Calculated properties

compound  space group  case  theory  remark  (0/1-) level relative to the valence band maximum [eV]  pressure dependence of the (0/-1) level above E$_{V}$, d(E$_{T}$ − E$_{V}$)/dP [meV/GPa]  pressure derivative of the (0/-1) level depth below the conduction-band minimum [meV/GPa]
diamond cubic Si  Fd-3m  Ag on Si's site next to interstitial H, in its lowest form at each charge  DD-r2SCAN  the spin is unsure  0.75  -29  12